Computed values

r2SCAN meta-GGA predicts that Mg$_2$Ga$_2$O$_5$ (C2/m) has a modulus of rigidity of 98 GPa and a Young modulus of 246 GPa.
r2SCAN+rVV10 gives Pb$_2$ThXeO$_4$ (P4/mmm) a compression modulus of 31 GPa.
r2SCAN+rVV10 predicts that Mo$_3$N$_4$Te$_7$I$_4$ (P1) has a calculated E$_g$ of 0.63 eV.
r2SCAN meta-GGA predicts that LaBiO$_3$ (Pnma) has a cell volume per atom of 16.0 Å³ per atom.
r2SCAN meta-GGA gives Fe2InSe2 (C2/m) a largest atomic magnetic moment of 3.00 μ_B, a volume magnetization μ$_{0M}$ of 0.00 T, a magnitude of the spin polarization at the Fermi level of 0.0 % and a min(E$_{non}$-FM) − E$_{FM}$ of -33 meV per magnetic atom.
r2SCAN meta-GGA gives Hf$_3$Ni$_4$Be$_2$Si$_2$ (Immm) a compression modulus of 175 GPa.
r2SCAN+rVV10 gives Cs$_2$VCl$_6$ (I4/mmm) a cell volume per atom of 28.7 Å³ per atom.
r2SCAN meta-GGA predicts that pentlandite Co$_9$S$_8$ (remark: the magnetic order is undecided) has a net magnetization of 0.00 μB/atom.
r2SCAN meta-GGA gives AuGaTe2 (I-42d) a net magnetization of 0.00 μB/atom.
r2SCAN meta-GGA gives Ti$_3$V$_3$Sn$_2$ (R32) a largest atomic magnetic moment of 1.74 μ_B, a volume magnetization μ$_{0M}$ of 0.00 T, a magnitude of the spin polarization at the Fermi level of 0.0 % and a min(E$_{non}$-FM) − E$_{FM}$ of -18 meV per magnetic atom.
DFT (PBE) predicts that CuNbW2S6 (Amm2) has a density of 5.90 g/cc, an E$_{compound}$ − E$_{competing}$ phases of 41 meV per atom and a crystal binding energy relative to isolated atoms of 5.36 eV per atom.
HSE06 hybrid DFT predicts that CsLiWO4 (F-43m) has a calculated E$_g$ of 5.96 eV.